Calculated properties

Cu2O in Pn-3m, vacancy of O next to interstitial H, charge +1, atom: Cu with 1 H at 1.62 Å and 1 O at 1.90 Å, 1.6 Å from the defect by r²SCAN ΔSCF (remark: such values missed their lab check, which had only other elements; the H fills the vacancy) -> Cu 2p core-electron binding energy shift (ΔCEBE) relative to the pristine lattice 1.05 eV, initial-state contribution to the Cu 2p core-level shift relative to the perfect crystal 0.97 eV, screening contribution to the Cu 2p binding-energy shift with respect to the pristine crystal 0.08 eV